Simulation summary

Task: estimate the r2SCAN result for LuCsS2O8 (P-3m1, #164).
Answer: total (electronic + ionic) dielectric constant 6

Task: estimate the AM05 result for Zn3SeTe2 (P63mc).
Answer: m_e* 0.10 mₑ

Q: What does vdW-DF2 give for TaVMoRh intermetallic (F-43m, #216)?
A: The E_f is -0.2 eV/atom.

Q: What does r²SCAN+rVV10 give for Nb3Co2Cu intermetallic (P-3m1, #164) (-1% uniaxial strain along [11-20])?
A: The near-Fermi-level density of states (DOS, window half-width ≈ 0.2 eV) is 0.795 states/eV per atom, the energy relative to the unstrained structure is 0.913 meV/atom and the uniaxial stress (+ tensile, − compressive) is -2.101 GPa.

Task: estimate the HSE06 result for Sn2Ge5Si (P3m1).
Answer: E_f 0.1 eV/atom

Task: estimate the PBEsol result for ZnCdGa4O8 (zinc cadmium gallium oxide) (F-43m, #216).
Answer: m_e* 0.21 mₑ

Q: What does PBEsol give for rocksalt SnTe (+2% biaxial strain in the (111) plane, other dimensions held)?
A: The energy relative to the unstrained structure is 7.193 meV/atom and the direction-averaged in-plane stress σ_ip (positive for tension) is 1.945 GPa.

Task: estimate the HSEsol result for Y2RuPtZn intermetallic (Imm2, #44).
Answer: calculated E_gap 0.0 eV

Q: What does r²SCAN+rVV10 give for SnTeS4 (P2/m)?
A: The calculated smallest direct gap is 1.305 eV.

Task: estimate the PBEsol result for TiTa7 intermetallic (P4/mmm, #123).
Answer: near-Fermi-level density of states (DOS, window half-width ≈ 0.2 eV) 1.525 states/eV per atom

Q: What does PET-OMat-S (machine-learned potential) give for LaCuGe2 (lanthanum copper germanide) (R-3m, #166)?
A: The lowest optical phonon frequency at Γ (imaginary shown as negative) is 98.28 cm-1.

Task: estimate the PBEsol result for CaSr2O2ClBr (I4mm, #107).
Answer: calculated E_gap 3.2 eV

Q: What does r2SCAN give for rhombohedral CuScO2 (-0.8% uniaxial strain along [1-100]) (remark: without LO-TO splitting)?
A: The highest phonon wavenumber at q = 0 (without LO–TO splitting) is 701 cm-1.

Q: What does r2SCAN give for ZrCdSeO6 (P312, #149) (on the lattice of CdTiSeO6)?
A: The lowest optical phonon frequency at Γ (imaginary shown as negative) is -100.8 cm-1.

Task: estimate the rev-vdW-DF2 result for Sc3In2GaN6 (scandium indium gallium nitride) (P3m1, #156).
Answer: E_f -1.0 eV/atom

Q: What does vdW-DF-cx give for fluorite-type Al2Pt (Fm-3m, #225) (remark: without LO-TO splitting)?
A: The highest phonon wavenumber at q = 0 (without LO–TO splitting) is 298 cm-1.

Task: estimate the optB88-vdW result for SrMg2InSn intermetallic (I4mm, #107).
Answer: near-Fermi-level density of states (DOS, window half-width ≈ 0.2 eV) 0.263 states/eV per atom

Q: What does PET-MAD-S 1.6 (machine-learned potential) give for GaIn2AsSb2 (P-4m2, #115) (at 4 GPa) (remark: without LO-TO splitting)?
A: The highest phonon wavenumber at q = 0 (without LO–TO splitting) is 239 cm-1.

Q: What does optB88-vdW give for Rb2CdZrO4 (rubidium cadmium zirconium oxide) (I-4, #82)?
A: The cell volume per atom is 20 Å^3/atom.

Q: What does r²SCAN+SOC give for LaPt2Si (lanthanum platinum silicide) (R-3m, #166)?
A: The cell volume per atom is 20 Å^3/atom.

Task: estimate the r2SCAN result for LaBi2O4Br (P4/mmm).
Answer: cell volume per atom 19 Å^3/atom

Q: What does TM give for Ti2MoVN4 (P3m1) (on the lattice of Cr2MoVN4)?
A: The near-Fermi-level density of states (DOS, window half-width ≈ 0.2 eV) is 0.625 states/eV per atom.

Task: estimate the PBEsol result for Co2NiAl intermetallic (P4/mmm, #123) (at 3 GPa).
Answer: lowest optical phonon frequency at Γ (imaginary shown as negative) 193.7 cm-1

Task: estimate the r²SCAN+D3(BJ)-ATM result for NbWAsP (Imm2).
Answer: near-Fermi-level density of states (DOS, window half-width ≈ 0.2 eV) 0.394 states/eV per atom and Fermi velocity averaged over the Fermi surface 4.909 10⁵ m/s